When HfZr3P3O (space group Immm) is calculated with r2SCAN meta-GGA (remark: doubtful: the cell and its end members may not have kept one structure), the alloy formation enthalpy from the Cmmm parent compounds Zr4P3O and Hf4P3O is -5.250 meV atom⁻¹.